First-principles data

Task: estimate the r2SCAN with HSE06 band edges result for the Al_Zr defect in zirconium oxide sulfide (P2₁3, cubic) (in the growth that favours it most) (remark: further charges may be stable).
Answer: formation energy ΔEf with the Fermi level at the center of the bandgap 1.97 eV